Calculated properties

* LiTlZrF6 (P312), -1.5% biaxial strain in the (0001) plane: r2SCAN cell parameter a 5.333 Å, cell parameter along the c axis 6.145 Å, D_calc 4.569 g/cm^3, nearest-neighbor distance averaged over all atoms 2.102 Å, shortest center-to-vertex distance in the F coordination polyhedron 2.014 Å, longest center-to-vertex distance in the F coordination polyhedron 2.019 Å
* Y3AgAl3Ge2 (P-62m): r2SCAN cell parameter a 7.033 Å, cell parameter along the c axis 4.278 Å, D_calc 5.444 g/cm^3, nearest-neighbor distance averaged over all atoms 2.788 Å
* Hf2CrMn3 (R-3m), uniaxially strained by +1.5% along [1-100]: r2SCAN (remark: doubtful) cell parameter a 5.246 Å, cell parameter along the c axis 11.97 Å, D_calc 10.10 g/cm^3, nearest-neighbor distance averaged over all atoms 2.638 Å, shortest center-to-vertex distance in the Hf coordination polyhedron 2.914 Å, longest center-to-vertex distance in the Hf coordination polyhedron 3.201 Å
* CdTi5 (P-6m2), at 10 GPa: r2SCAN cell parameter a 2.876 Å, cell parameter along the c axis 13.83 Å, D_calc 5.897 g/cm^3, nearest-neighbor distance averaged over all atoms 2.778 Å, ⟨d⟩ from the Cd site to its 12 NNs 2.920 Å
* MgCdHgZnTe4 (Pm): HSE06 cell parameter a 6.415 Å, b lattice parameter 4.550 Å, cell parameter along the c axis 9.119 Å, D_calc 5.695 g/cm^3, nearest-neighbor distance averaged over all atoms 2.740 Å, β (conventional cell) 90.01 °
* AuPO4 (C2/c): r2SCAN cell parameter a 7.757 Å, b lattice parameter 5.673 Å, cell parameter along the c axis 7.752 Å, D_calc 5.734 g/cm^3, nearest-neighbor distance averaged over all atoms 1.616 Å, β (conventional cell) 97.47 °
* Pd2CuSn4 (R-3m): r2SCAN cell parameter a 4.304 Å, cell parameter along the c axis 27.21 Å, D_calc 8.573 g/cm^3, nearest-neighbor distance averaged over all atoms 2.674 Å, shortest center-to-vertex distance in the Cu coordination polyhedron 2.594 Å, longest center-to-vertex distance in the Cu coordination polyhedron 2.779 Å
* TaNbN2 (Cmc2_1): PBEsol cell parameter a 5.731 Å, b lattice parameter 5.859 Å, cell parameter along the c axis 5.074 Å, D_calc 11.77 g/cm^3, nearest-neighbor distance averaged over all atoms 2.213 Å
* Zr3S4Te2 (P-3m1), +0.5% (0001) biaxial strain: r2SCAN+rVV10 cell parameter a 3.787 Å, cell parameter along the c axis 18.60 Å, D_calc 4.723 g/cm^3, nearest-neighbor distance averaged over all atoms 2.644 Å, shortest center-to-vertex distance in the Te coordination polyhedron 2.910 Å, longest center-to-vertex distance in the Te coordination polyhedron 2.910 Å
* Sc4Au3In (R-3m), pressurized to 3 GPa: r2SCAN cell parameter a 4.797 Å, cell parameter along the c axis 23.53 Å, D_calc 9.410 g/cm^3, nearest-neighbor distance averaged over all atoms 2.861 Å
* ScSb2Se2S2Br (C2/m), uniaxially strained by +1% along [010]: r2SCAN+D3(BJ) cell parameter a 12.49 Å, b lattice parameter 3.842 Å, cell parameter along the c axis 9.339 Å, D_calc 4.895 g/cm^3, nearest-neighbor distance averaged over all atoms 2.690 Å, shortest center-to-vertex distance in the Se coordination polyhedron 2.683 Å
* Ni5SbTe2 (I4/mmm), pressurized to 4 GPa: r2SCAN+rVV10 cell parameter a 3.710 Å, cell parameter along the c axis 18.45 Å, D_calc 8.770 g/cm^3, nearest-neighbor distance averaged over all atoms 2.493 Å, shortest center-to-vertex distance in the Sb coordination polyhedron 2.557 Å, longest center-to-vertex distance in the Sb coordination polyhedron 2.623 Å